Computed values

Task: estimate the DFT-PBEsol result for Pd4Pt4Mg in I4/mmm.
Answer: formation energy from the elements -0.26 eV/atom

Q: What does DFT-PBEsol give for VNi2P3 in Pmc21?
A: The formation energy from the elements is -0.67 eV/atom.